Computed values

Task: estimate the r2SCAN result for orthorhombic MgNiIr intermetallic [Imma, #74].
Answer: intraband plasma frequency 4.24 eV, √⟨v_F²⟩ 3.82 ×10⁵ m/s, λ × ρ<sub>0</sub> 11.9 ×10⁻¹⁶ Ω m², ħω_p,min 3.63 eV, largest principal plasma frequency 5.11 eV and electrical resistivity times electron mean free path (ρ·λ) for transport along the best axis 9.13 ×10⁻¹⁶ Ω m²

Q: What does r2SCAN give for triclinic Yb<sub>2</sub>Cu(SO<sub>4</sub>)<sub>2</sub>(TeO<sub>3</sub>)<sub>2</sub> [P-1, #2]?
A: The m<sub>e</sub>* is 40.00 m_e.

Task: estimate the r²SCAN+rVV10 result for orthorhombic GeSeS [Pmm2, #25].
Answer: C<sub>44</sub> 9.9 GPa, C<sub>55</sub> 7.0 GPa and C<sub>66</sub> 1.3 GPa

Q: What does r²SCAN+rVV10 give for monoclinic niobium molybdenum telluride NbMoTe<sub>4</sub> [Pm, #6]?
A: The C<sub>44</sub> is 18.4 GPa, the C<sub>55</sub> is 17.1 GPa, the C<sub>66</sub> is 43.8 GPa, the C<sub>15</sub> is -4.0 GPa, the C<sub>25</sub> is 3.7 GPa and the C<sub>35</sub> is 0.0 GPa.

Task: estimate the r2SCAN result for triclinic La<sub>3</sub>RuZn intermetallic [P-1, #2] (remark: metallic, and in good metals electrons carry most of the heat).
Answer: K/G 2.57, speed of longitudinal sound waves 2.83 km s⁻¹, transverse wave speed c<sub>T</sub> 1.43 km s⁻¹, Debye sound velocity v<sub>D</sub> 1.60 km s⁻¹, T<sub>D</sub> 157 K and amorphous limit of the lattice thermal conductivity 0.34 W m⁻¹ K⁻¹

Q: What does r2SCAN give for tetragonal Sc<sub>4</sub>TiCo<sub>5</sub> intermetallic [P4/mmm, #123]?
A: The bulk modulus B<sub>0</sub> is 111 GPa.

Q: What does HSE06 give for monoclinic SrBiO<sub>3</sub>?
A: The theoretical minimum direct band gap is 2.02 eV, the theoretical electronic band gap E<sub>g</sub> with SOC included is 1.06 eV and the theoretical direct gap E<sub>g</sub>,dir with spin-orbit coupling included is 1.91 eV.

Q: What does r2SCAN give for tetragonal Cu<sub>5</sub>Zn<sub>4</sub>Al intermetallic [P4/mmm, #123]?
A: The intraband plasma frequency is 8.31 eV, the √⟨v_F²⟩ is 12.3 ×10⁵ m/s, the λ × ρ<sub>0</sub> is 9.00 ×10⁻¹⁶ Ω m², the ħω_p,min is 8.04 eV, the largest principal plasma frequency is 8.44 eV and the electrical resistivity times electron mean free path (ρ·λ) for transport along the best axis is 8.55 ×10⁻¹⁶ Ω m².

Task: estimate the r2SCAN result for monoclinic YMg<sub>5</sub>Sn<sub>6</sub> intermetallic [C2/m, #12].
Answer: Mg–Sn nearest-neighbor distance 2.98 angstrom and Y–Sn nearest-neighbor distance 3.13 angstrom

Task: estimate the HSE06 result for cryolite-type Na<sub>3</sub>CuF<sub>6</sub> [P2<sub>1</sub>/c, #14].
Answer: theoretical E<sub>g</sub> 4.26 eV

Task: estimate the r2SCAN result for Y4UP5 [Immm].
Answer: magnitude of the spin contribution to the uranium magnetic moment in the presence of SOC 1.97 μ_B

Q: What does r2SCAN give for WNi2 [Immm]?
A: The ⟨q<sub>Bader</sub>⟩(W) is 0.64 e and the ⟨q<sub>Bader</sub>⟩(Ni) is -0.32 e.